Simulation summary

According to HSE06, O$_2$ substituting for Se in freestanding monolayer 2H-WSe$_2$ has a favored charge state with the Fermi energy at the gap centre of 0.00 e and an only stable charge state of 0.00 e.